Q: What does hybrid DFT (HSE06) give for the Nb-La pair (NbZr–LaZr) in monoclinic zirconium dioxide in No. 14 (charge +1, spin 1/2, about C1 symmetry, nucleus: Zr with 7 O at 2.03 to 2.51 Å, 2.51 Å from the atom with the most spin) (remark: a lower, rearranged state exists; the isotropic part lacks core polarization)?
A: The axial ⁹¹Zr hyperfine coupling b (A∥ = a + 2b) is 0.83 MHz.

Task: estimate the r2SCAN on HSE06 geometries result for the H-Sc pair (H_i–Sc_Hf) in HZO (HfZrO4) in No. 7 (polar orthorhombic phase, Hf and Zr in alternate (001) planes, charge -1, spin 1/2, about C1 symmetry, nucleus: Zr with 7 O at 2.05 to 2.25 Å, 3.54 Å from the atom with the most spin) (remark: hardly checked against measurements for such a metal; this charge is never the stable one; the orbital term is left out, and may be large; the isotropic part lacks core polarization; in a test radical the isotropic part was over 25% off the all-electron value).
Answer: axial ⁹¹Zr hyperfine coupling b (A∥ = a + 2b) 0.97 MHz

Task: estimate the hybrid DFT (HSE06) result for the Zr-Ca pair (ZrAl–CaAl) in sapphire (aluminum oxide) (charge +2, spin 1, about C1 symmetry, nucleus: Zr with 6 O at 2.00 to 2.10 Å, part of the defect, 5.35 Å from the atom with the most spin) (remark: the isotropic part lacks core polarization).
Answer: axial ⁹¹Zr hyperfine coupling b (A∥ = a + 2b) -0.05 MHz

Task: estimate the DD-PBE0 on HSE06 geometries result for the N-N pair (NO–NO) in zircon (ZrSiO4) (charge -1, spin 1/2, about C1 symmetry, nucleus: Zr with 2 N at 2.04 to 2.26 Å and 6 O at 2.17 to 2.38 Å, 2.26 Å from the atom with the most spin) (remark: this charge is never the stable one; the isotropic part lacks core polarization).
Answer: axial ⁹¹Zr hyperfine coupling b (A∥ = a + 2b) 0.50 MHz

Task: estimate the PBEsol on HSE06 geometries result for the Zr-Ta pair (ZrHf–TaHf) in hafnia (HfO2) in No. 29 (charge 0, spin 1/2, about C1 symmetry, nucleus: Zr with 7 O at 2.04 to 2.28 Å, part of the defect, 3.77 Å from the atom with the most spin) (remark: hardly checked against measurements for such a metal; the electron may be partly the host's own; the isotropic part lacks core polarization).
Answer: axial ⁹¹Zr hyperfine coupling b (A∥ = a + 2b) 1.87 MHz

Task: estimate the hybrid DFT (HSE06) result for the Zr-Ti pair (ZrAl–TiAl) in aluminum nitride (AlN) (charge -1, spin 1/2, about Cs symmetry, nucleus: Zr with 5 N at 2.09 to 2.59 Å, part of the defect and with the most spin) (remark: hardly checked against measurements for such a metal; the ground state is unsure; the orbital term is left out, and may be large; the isotropic part lacks core polarization).
Answer: axial ⁹¹Zr hyperfine coupling b (A∥ = a + 2b) 5.74 MHz